We ran PBEsol on Y3P2Bi (space group P-3m1, #164) (P = 1 GPa) and found that its V/N is 24 Å3/atom.
When InGaB2As4 (space group P1, #1) (under biaxial strain of -0.75% in the (001) plane) is calculated with PBEsol, the V/N is 19 Å3/atom.
When Sr2PdAl (space group R3m, #160) is calculated with N12, the V/N is 33 Å3/atom.
When U2RhMg8 (space group P4/mmm, #123) is calculated with PET-OMat-S (machine-learned potential), the V/N is 24 Å3/atom.